Calculated properties

Within r2SCAN+rVV10 with HSE06 band edges, tellurium substituting for iodine in Ba$_3$I$_2$S$_4$ in No. 15 is found to have a zero phonon line (electron capture at charge 0) of 2.43 eV, a relaxation energy (electron capture at charge 0) of 0.80 eV, a mean phonon energy (electron capture at charge 0) of 16 meV, a lower bound on the Huang Rhys factor (electron capture at charge 0) of 49.3, a classical barrier to nonradiative capture (electron capture at charge 0) of 0.82 eV and an emission peak if radiative (electron capture at charge 0) of 1.63 eV. the (10$\bar{1}$0) BaGe$_4$O$_9$ surface in No. 150 (GeO$_2$ termination above GeO$_2$, from the bulk band edges) was studied in DFT-r2SCAN, where its electron affinity equals 4.48 eV.